Computed values

compound & symmetry & case & method & remark & CTL (+1/-3) from the valence band edge at +1% strain, [100] uniaxial loading, most favourable orientation [eV] \\
\hline
rhombohedral LaAlO3 & R-3c & N on O's site next to a vacancy of La, in its lowest form at each charge & HSE & rough, as the host's stress is far from linear; the supercell may bias an open shell's anisotropy; its two charges lie on unlike sites or axes; it may have changed its form; not checked against measurements & 2.001 \\